First-principles data

monoclinic Ge2Pd3PtSi2 in Pm
functional: DFT (PBEsol)
mean bond length at the Pd site for 10-fold coordination: 2.690 angstrom